Calculated properties

Compound & Functional & Remark & Electron barrier [eV] & Hole barrier [eV] \\
\hline
R-3m Bi(0001) on F-43m GaP(111)B & r²SCAN+rVV10 with HSE06 band edges & this method failed a lab check: a barrier's change between two metals on one substrate & 1.30 & 0.910 \\